Simulation summary

## Sc4Ni5Mg10O21 in C2/m
hybrid DFT (HSE06) results
calculated min. direct gap: 5.29 eV
energy above the convex hull of competing phases: 50 meV per atom

## Ba7O9 in P-1
DFT (r2SCAN) results
calculated min. direct gap: 2.86 eV

## V2SnO7 in Pa-3
hybrid DFT (HSE06) results
calculated min. direct gap: 4.27 eV
calculated band gap with SOC: 4.26 eV

## CuBiPbO2S in P4/nmm
hybrid DFT (HSE06) results
calculated min. direct gap: 1.52 eV
calculated band gap with SOC: 1.04 eV

## WNb2Ti3O14 in P21/m
hybrid DFT (HSE06) results
calculated min. direct gap: 3.55 eV
calculated band gap with SOC: 2.69 eV

## UNa2SiO6 in P21/m
hybrid DFT (HSE06) results
calculated min. direct gap: 3.99 eV

## Ti5Zn2O12 in P63mc
hybrid DFT (HSE06) results
calculated min. direct gap: 2.81 eV
density: 4.48 g/cc
energy above the convex hull of competing phases: 104 meV per atom

## CaMgAl4C4 in P-3m1
hybrid DFT (HSE06) results
calculated min. direct gap: 2.60 eV

## Ta2IrAlO8 in P-421m
hybrid DFT (HSE06) results
calculated min. direct gap: 3.05 eV
density: 9.15 g/cc
energy above the convex hull of competing phases: 35 meV per atom

## NaLi2Cu3Zn2Al6S14 in C222
hybrid DFT (HSE06) results
calculated min. direct gap: 3.15 eV
density: 2.92 g/cc

## ZnNd2O4 in P42/ncm
DFT (r2SCAN) results
remark: 4f levels left out
calculated min. direct gap: 1.85 eV

## hexagonal perovskite Ru2ZnBa3O9
hybrid DFT (HSE06) results
calculated min. direct gap: 2.71 eV

## Zn5AlV5O18(CO3) in P1, no spin
r2SCANh results
calculated min. direct gap: 3.43 eV
density: 4.16 g/cc

## Ta2Ba3O8 in R-3m
hybrid DFT (HSE06) results
calculated min. direct gap: 6.10 eV
calculated band gap with SOC: 6.04 eV
density: 6.54 g/cc
energy above the convex hull of competing phases: 42 meV per atom

## strontium pyrotantalate in Fd-3m
hybrid DFT (HSE06) results
calculated min. direct gap: 3.08 eV
measured: Sr2Ta2O7 (Cmcm): band gap = 4.5 eV

## GaSi2O8As in P32
hybrid DFT (HSE06) results
calculated min. direct gap: 5.61 eV
calculated band gap with SOC: 5.52 eV

## Be2Y2CaSi2O10 in P21/c
hybrid DFT (HSE06) results
calculated min. direct gap: 6.93 eV

## Al3MgGeN5 in Cmc21
HSEsol results
calculated min. direct gap: 4.09 eV
calculated band gap with SOC: 4.09 eV
density: 3.84 g/cc
energy above the convex hull of competing phases: 34 meV per atom

## Cu3TmI3Br3 in P-31m
hybrid DFT (HSE06) results
remark: 4f levels left out
calculated min. direct gap: 3.10 eV
calculated band gap with SOC: 2.57 eV

## RbCsTe3 in Cmc21
hybrid DFT (HSE06) results
calculated min. direct gap: 1.15 eV

## Al6Ca2SrC6 in P-31m
hybrid DFT (HSE06) results
calculated min. direct gap: 1.77 eV

## BaCu2VO5 in P212121
hybrid DFT (HSE06) results
calculated min. direct gap: 3.14 eV

## Zn3CoSe4 in I-42m
hybrid DFT (HSE06) results
calculated min. direct gap: 2.79 eV
calculated band gap with SOC: 2.71 eV

## Sr5O4(O2) in C2/m
hybrid DFT (HSE06) results
calculated min. direct gap: 4.86 eV
density: 4.91 g/cc
energy above the convex hull of competing phases: 38 meV per atom

## ZnNa2SiSe4 in I-42m
DFT (r2SCAN) results
calculated min. direct gap: 2.52 eV

## PtK2P2 in Cmcm
hybrid DFT (HSE06) results
calculated min. direct gap: 1.26 eV
calculated band gap with SOC: 1.13 eV

## HfTi2O6 in C2/m
hybrid DFT (HSE06) results
calculated min. direct gap: 4.89 eV
calculated band gap with SOC: 4.66 eV

## CaCu2O4 in P42/mmc
hybrid DFT (HSE06) results
calculated min. direct gap: 2.25 eV

## GaO2H2F in P21/c
hybrid DFT (HSE06) results
calculated min. direct gap: 6.17 eV

## VZnMgBiO6 in Ama2
HSEsol results
calculated min. direct gap: 4.53 eV
density: 5.71 g/cc
energy above the convex hull of competing phases: 27 meV per atom

## AlGaTe2 in P63mc
HSE06+D3 results
calculated min. direct gap: 1.72 eV
calculated band gap with SOC: 0.90 eV
density: 5.06 g/cc
energy above the convex hull of competing phases: 5 meV per atom

## Sc3Au2AgO6 in Cmcm
hybrid DFT (HSE06) results
calculated min. direct gap: 3.38 eV
calculated band gap with SOC: 2.97 eV
density: 7.33 g/cc
energy above the convex hull of competing phases: -1 meV per atom